{"compound": "Ti2TaW2N5", "space_group": "P3m1", "system": "S substituting for N (next to 3 Ta and 3 Ti), 1 in 20", "method": "r2SCAN", "mean density of states in a window of roughly ±0.4 eV centred on E_F [states/eV per atom]": 0.400}
{"compound": "mercuric oxide", "space_group": "P3_221, No. 154", "system": "germanium on the oxygen site (Ge_O), substituted fraction x = 1/12", "method": "MACE-MPA-0+D3(BJ) (machine-learned potential)", "energy of substitution [eV]": 2.02}
{"compound": "NaScP2S6", "space_group": "Fdd2, No. 43", "method": "RS-DDH", "computed largest eigenvalue gap in the neighborhood of the Fermi level [eV]": 4.563, "computed E_LUMO − E_HOMO [eV]": 4.563}
{"compound": "Sc2ZrN3", "system": "(001) film, about 10 Å thick ({110} on the underlying cubic axes), with In for the outermost Sc", "method": "PBEsol", "average nearest-neighbor distance ⟨d_NN⟩ [Å]": 2.188, "z_max − z_min of the atomic positions [Å]": 8.567, "shortest interatomic distance between a substituted site and the remainder of the film [Å]": 2.283}
{"compound": "Au2AgZn4", "space_group": "R-3m, No. 166", "system": "(0001) face, 13.8 Å thick film", "method": "r2SCAN", "mean density of states in a window of roughly ±0.2 eV centred on E_F [states/eV per atom]": 0.271}
{"compound": "BaIn2O4", "space_group": "P21/m", "system": "Tl substituting for In (site 1 of 2), 1 in 8", "method": "PBEsol", "energy of substitution [eV]": 2.26}
{"compound": "D023 MgAg3", "space_group": "I4/mmm, No. 139", "system": "(1 0 0) face, 10.2 Å thick film", "method": "r2SCAN", "remark": "doubtful", "mean density of states in a window of roughly ±0.2 eV centred on E_F [states/eV per atom]": 0.360}
{"compound": "Ta4Nb2TiC7", "space_group": "Cm, No. 8", "system": "neutral niobium vacancy (V_Nb) (site 1 of 2), 42 atoms per supercell, pure elements as reference", "method": "optB88-vdW", "remark": "doubtful: it includes the strain energy of another functional's geometry", "defect formation energy [eV]": 3.72}
{"compound": "ScAsS", "space_group": "P4/nmm", "system": "neutral S-on-As antisite, 48-atom cell, from the pure elements", "method": "r2SCAN", "remark": "doubtful", "defect formation energy [eV]": 0.04}
{"compound": "CoCrP2", "space_group": "P2_1/m, No. 11", "method": "r2SCAN", "mean density of states in a window of roughly ±0.4 eV centred on E_F [states/eV per atom]": 0.610}
{"compound": "HfNb4MoN6", "space_group": "R3, No. 146", "method": "rSCAN", "mean density of states in a window of roughly ±0.4 eV centred on E_F [states/eV per atom]": 0.193}
{"compound": "Sr8PtBi5", "space_group": "I-4, No. 82", "system": "neutral antisite platinum on the bismuth sublattice (Pt_Bi) (site 1 of 2), 28 atoms per supercell, pure elements as reference", "method": "OFR2", "remark": "doubtful: it includes the strain energy of another functional's geometry", "defect formation energy [eV]": 0.87}
{"compound": "Mg15Si", "space_group": "P-6m2, No. 187", "system": "neutral magnesium vacancy (V_Mg) (site 2 of 5), 48 atoms per supercell", "method": "optB88-vdW", "mean density of states in a window of roughly ±0.4 eV centred on E_F [states/eV per atom]": 0.407}
{"compound": "Mo2CrRuN4", "space_group": "P3m1, No. 156", "system": "neutral ruthenium vacancy (V_Ru), 32 atoms per supercell", "method": "r2SCAN", "average nearest-neighbor outward relaxation at the defect site [Å]": 0.006, "largest atomic shift in the host crystal [Å]": 0.147}
{"compound": "Ru2CuCo2", "space_group": "Cm, No. 8", "method": "PBEsol", "total magnetic moment per atom [μB/atom]": 0.40}
{"compound": "K2PtSb2", "space_group": "Cmcm, No. 63", "system": "(1 0 0) face, 13.8 Å thick film", "method": "HISS", "ionisation energy [eV]": 3.58}